{"formula": "Zr2CTe2", "sg": "I4/mmm, no. 139", "xc": "DFT (PBE)", "remark": "doubtful", "average DOS within approximately ±0.2 eV of the Fermi level [states/eV per atom]": 0.268}
{"formula": "magnesium tin nitride", "sg": "P3m1, no. 156", "xc": "PET-OMAD-S (machine-learned potential)", "lowest optical-branch frequency at the BZ center (negative for an imaginary mode) [cm^-1]": 128.5}
{"formula": "ordered In0.8Ga0.2N", "sg": "Imm2, no. 44", "xc": "DFT (PBEsol)", "mass density [g/cm^3]": 6.809, "average nearest-neighbor distance [angstrom]": 2.074, "a-axis lattice constant [angstrom]": 3.447, "unit-cell parameter b [angstrom]": 17.33, "cell parameter along the c axis [angstrom]": 4.890, "⟨dNN⟩ (N site, 4-fold coordination) [angstrom]": 2.120}
{"formula": "sodium platinum cobalt fluoride (NaPtCoF6)", "sg": "P4_2nm, no. 102", "xc": "r2SCAN meta-GGA", "largest on-site spin moment [μB]": 2.750}
{"formula": "strontium cobalt zirconium oxide (SrCo2ZrO6)", "sg": "P4/mmm, no. 123", "xc": "SevenNet-0 (machine-learned potential)", "remark": "without LO-TO splitting", "highest phonon wavenumber at q = 0 (without LO–TO splitting) [cm^-1]": 671}
{"formula": "Tl2Cr2As2O7", "sg": "P1, no. 1", "xc": "PBE+U", "total magnetic moment per atom [μB/atom]": 0.5}
{"formula": "InGaAl4P6", "sg": "C222", "case": "+0.75% uniaxial strain along [010]", "xc": "DFT (PBEsol)", "calculated band gap Eg [eV]": 1.5}
{"formula": "InGaAlSb3", "sg": "P3m1", "xc": "PET-OMat-S (machine-learned potential)", "formation energy [eV per atom]": -0.1}
{"formula": "HfNb3Si8", "sg": "C222", "xc": "LAK", "calculated band gap Eg [eV]": 0.0}
{"formula": "fcc palladium", "xc": "LAK", "c44 [GPa]": 47.95, "Voigt-Reuss-Hill Poisson ratio ν_VRH": 0.401, "polycrystalline longitudinal sound velocity [km s⁻¹]": 3.929, "S-wave velocity of the polycrystalline material [km s⁻¹]": 1.599, "elastic Debye temperature θD [K]": 212.4, "measured": "C44 = 71.2 GPa (fcc, 0 K), Poisson's ratio = 0.39 (fcc), longitudinal speed of sound = 4540 m/s (fcc, 293 K), transverse speed of sound = 1900 m/s, or 1.9 km/s (fcc), Debye temperature = 275 K (fcc, calorimetric, approximate)"}
{"formula": "Zn2STe", "sg": "R3m", "case": "-0.8% biaxial strain in the (0001) plane", "xc": "DFT (PBEsol)", "remark": "doubtful: the gap is so narrow that the bands may be inverted", "directionally averaged hole effective mass (harmonic mean) [m_e]": 0.183}
{"formula": "Al4PSbAs2", "sg": "I-4, no. 82", "case": "under biaxial strain of +2.4% in the (001) plane", "xc": "DFT (PBEsol)", "remark": "without LO-TO splitting", "highest phonon wavenumber at q = 0 (without LO–TO splitting) [cm^-1]": 377}
{"formula": "lead zinc telluride (PbZnTe2)", "sg": "R-3m, no. 166", "xc": "DFT-LDA", "average DOS within approximately ±0.2 eV of the Fermi level [states/eV per atom]": 0.245, "Fermi velocity averaged over the Fermi surface [10⁵ m/s]": 6.723}
{"formula": "ordered GaSe0.5S0.5", "sg": "P-6m2, no. 187", "xc": "vdW-DF2", "calculated smallest direct gap [eV]": 0.936}
{"formula": "ordered Cd0.5Zn0.5S", "sg": "P-4m2, no. 115", "xc": "DFT (PBEsol)", "mass density [g/cm^3]": 4.591, "average nearest-neighbor distance [angstrom]": 2.382, "a-axis lattice constant [angstrom]": 3.933, "cell parameter along the c axis [angstrom]": 5.657, "shortest Cd nearest-neighbor distance [angstrom]": 2.510}
{"formula": "cesium gold iodide (CsAu2I3)", "sg": "Cmcm, no. 63", "xc": "DFT (PBE)", "directionally averaged hole effective mass (harmonic mean) [m_e]": 1.351}
{"formula": "ordered AlAs0.5Sb0.5", "sg": "R3m, no. 160", "xc": "DFT-LDA", "c13 [GPa]": 32.61, "c33 [GPa]": 127.9, "c44 [GPa]": 32.25}
{"formula": "lithium metatitanate", "sg": "Immm, no. 71", "case": "strained +3.38% in shear between [001] and [100]", "xc": "BLYP", "calculated band gap Eg [eV]": 2.1}
{"formula": "W5Ge3", "sg": "P63/mcm", "xc": "DFT (PBEsol)", "c33 [GPa]": 419.2, "c44 [GPa]": 69.32, "Voigt-Reuss-Hill Poisson ratio ν_VRH": 0.347, "polycrystalline longitudinal sound velocity [km s⁻¹]": 4.855, "S-wave velocity of the polycrystalline material [km s⁻¹]": 2.350, "elastic Debye temperature θD [K]": 318.1}
{"formula": "lithium niobium sulfide (LiNbS3)", "sg": "R3c, no. 161", "case": "under biaxial strain of +1% in the (0001) plane", "xc": "DFT (PBE)", "directionally averaged hole effective mass (harmonic mean) [m_e]": 0.828, "strain energy [meV atom⁻¹]": 0.863, "average of the two in-plane principal stresses (tension taken as positive) [GPa]": 0.871}
{"formula": "wurtzite SiGe", "sg": "P63mc", "case": "+2% uniaxial strain along [1-100]", "xc": "GFN1-xTB (tight binding)", "lowest optical-branch frequency at the BZ center (negative for an imaginary mode) [cm^-1]": 62.39}
{"formula": "Fe3GeS4O", "sg": "P-6m2", "case": "+2.4% biaxial strain in the (0001) plane", "xc": "SCAN", "total magnetic moment per atom [μB/atom]": 1.3}
{"formula": "ZB gallium arsenide", "xc": "r2SCAN meta-GGA", "formation energy [eV per atom]": -0.5, "measured": "formation enthalpy = -17 kcal/mol (298 K)"}
{"formula": "WTiSe2Te2", "sg": "P-6m2, no. 187", "case": "under biaxial strain of +1% in the (0001) plane", "xc": "rev-vdW-DF2", "out-of-plane strain normal to (0001) [%]": -0.643}